A neutral Cd vacancy (site 1 of 2) in CdZn2S3 in Cm (36-atom cell, from the pure elements) was studied in PBEsol, where its formation energy E<sub>f</sub> equals 3.60 eV.
A neutral vacant tantalum site (site 4 of 5) in hafnium tantalum molybdenum carbide Hf<sub>2</sub>Ta<sub>5</sub>MoC<sub>6</sub> in P1, no. 1 (28-atom cell, from the pure elements) was studied in HSE06 (remark: doubtful: it includes the strain energy of another functional's geometry), where its formation energy E<sub>f</sub> equals 5.80 eV.
Within r2SCAN, a neutral Pd vacancy (site 2 of 2) in PtPd4Se8 in R-3m (52-atom cell, from the pure elements) is found to have a formation energy E<sub>f</sub> of 2.78 eV.
Within PBEsol, a neutral vacant phosphorus site (next to 4 In) in In<sub>4</sub>AlP<sub>2</sub>As<sub>3</sub> in Imm2, no. 44 (30-atom cell, from the pure elements) is found to have a formation energy E<sub>f</sub> of 2.47 eV.
A neutral Ti vacancy (site 1 of 2) in Nb2Ti3C5 in R-3m (40-atom cell, from the pure elements) was studied in r2SCAN (remark: doubtful: the cell's symmetry or starting geometry may have kept it from a lower structure), where its formation energy E<sub>f</sub> equals 7.82 eV.
A neutral H interstitial in Y3Pt12Ga in P4/mmm (32-atom cell, from the pure elements) was studied in PET-OMAD-S (machine-learned potential), where its formation energy E<sub>f</sub> equals -0.09 eV.
Within PBEsol, neutral antisite gallium on the aluminum sublattice in Ca-Ga-Al compound CaGa<sub>3</sub>Al in I4mm, no. 107 (25-atom cell, from the pure elements) is found to have a formation energy E<sub>f</sub> of -0.28 eV.
Within r2SCAN, a neutral interstitial oxygen atom in strontium gallium germanide Sr<sub>4</sub>Ga<sub>3</sub>Ge in Pmm2, no. 25 (32-atom cell, from the pure elements) is found to have a formation energy E<sub>f</sub> of -4.56 eV.